Simulation summary

Crystal & Symmetry & System & Functional & Remark & Isotropic ¹⁹⁷Au hyperfine coupling a [MHz] & Axial ¹⁹⁷Au hyperfine coupling b (A∥ = a + 2b) [MHz] \\
\hline
HfZrO4 & Pc, No. 7 & Au_Hf center, polar orthorhombic phase, Hf and Zr in alternate (001) planes, charge -2, spin 1/2, about C1 symmetry, nucleus: Au with 4 O at 2.09 to 2.24 Å, part of the defect and with the most spin & HSE06 & transition-metal guests' couplings missed their lab check; the orbital term is left out, and may be large & -201 & -26.0 \\
diamond cubic Si & - & Au_Si-In_Si, charge 0, spin 1, about C3v symmetry, nucleus: Au with 3 Si at 2.40 to 2.41 Å and 1 In at 2.75 Å, part of the defect and with the most spin & r2SCAN on HSE06 geometries & transition-metal guests' couplings missed their lab check; the ground state is unsure; the orbital term is left out, and may be large & -44.2 & -9.54 \\